First-principles data

At the r²SCAN+rVV10 level, C4H6HgN8 in I41/a shows a mean electron mass of 0.82 electron masses.
At the r²SCAN+rVV10 level, Na3BaAs2 in Immm shows a mean electron mass of 0.60 electron masses.
At the r²SCAN level, LiBaAlAs2 in C2/m shows a mean electron mass of 0.37 electron masses.
According to r²SCAN, Ag2BiAlS4 in Pmn21 has a mean electron mass of 0.57 electron masses.
According to r²SCAN, CsInMo2O8 in P-3m1 has a mean electron mass of 5.20 electron masses.
According to r²SCAN+rVV10, Cs2Ge2Se5 in C2/c has a mean electron mass of 0.52 electron masses.
At the r²SCAN level, SrGeN2 in P21/c shows a mean electron mass of 0.33 electron masses.
According to r²SCAN, stannite Cu2CoSnS4 has a mean electron mass of 1.80 electron masses.
At the r²SCAN+U+rVV10 level, TiAtCl2 in Amm2 shows a mean electron mass of 8.50 electron masses.
According to r²SCAN, Tl2Sr(SeO4)2 in R-3m has a mean electron mass of 0.66 electron masses.
At the r²SCAN+rVV10 level, Rb2Y2Te3S in P3m1 shows a mean electron mass of 0.55 electron masses.
At the r²SCAN level, RbNa7Co2O6 in C2/m shows a mean electron mass of 0.90 electron masses.
According to r²SCAN, BaCu2O4 in I41/a has a mean electron mass of 14.00 electron masses.
According to r²SCAN+rVV10, Ra2VS4 in P21/m has a mean electron mass of 5.10 electron masses.
At the r²SCAN+rVV10 level, Rb4AuI2Br in P2/m shows a mean electron mass of 0.86 electron masses.
According to r²SCAN+U+rVV10, NaCaCrCl6 in P-31c has a mean electron mass of 15.00 electron masses.
At the r²SCAN level, Sr3Be2O5 in P21/c shows a mean electron mass of 0.45 electron masses.
At the r²SCAN+rVV10 level, Rb2K2HgP2 in R-3m shows a mean electron mass of 0.32 electron masses.
According to r²SCAN, CsInO2 in Pna21 has a mean electron mass of 0.38 electron masses.
According to r²SCAN+rVV10, Bi3PSe3 in P21/m has a mean electron mass of 0.32 electron masses.
At the r²SCAN level, VO2F in Cc shows a mean electron mass of 1.10 electron masses.
At the r²SCAN+rVV10 level, Cs3RhCl6 in C2/m shows a mean electron mass of 1.80 electron masses.
According to r²SCAN, Na2SO4 in Pnma has a mean electron mass of 0.53 electron masses.
At the r²SCAN+rVV10 level, SrSnS2 in Pmc21 shows a mean electron mass of 0.23 electron masses.